crystal & symmetry & case & functional & calculated band gap [eV] \\
\hline
monoclinic Nb$_2$TiHfN$_4$ & P2/m & +1% uniaxial deformation along [001], cell otherwise fixed & LAK & 0.0 \\
tetragonal SnSb$_2$S$_2$Te$_2$ & I$\bar{4}$m2 & - & DFT (PBEsol) & 0.0 \\